DFT results

## Al2Ge2O7 in P2/m
r2SCAN meta-GGA results
bulk modulus K: 214 GPa

## YbYI5 in C2/m
r2SCAN+rVV10 results
atomic volume: 40.9 Å^3/atom

## Cu2HgO3 in C2/c
r2SCAN meta-GGA results
formation energy: -0.58 eV/atom

## Fe7Rh4Ga in P-3m1
r2SCAN meta-GGA results
magnetic moment per atom: 1.97 μB per atom

## ScCr2Co in Pmma
r2SCAN meta-GGA results
atomic volume: 14.3 Å^3/atom

## TaN2 in P-3m1
r2SCAN meta-GGA results
atomic volume: 10.6 Å^3/atom

## Bi14Fe12O39 in C2
HSE06 hybrid DFT results
theoretical min. direct gap: 2.87 eV

## AlPO4 in P6422
r2SCAN meta-GGA results
formation energy: -2.85 eV/atom
expt.: AlPO4 (phase not stated): formation enthalpy = -1733.8 kJ/mol (single crystal, 298 K)